CsCa(CO3)F (P-62m) was studied in r2SCAN meta-GGA, where its static dielectric constant ε_0 equals 6.6.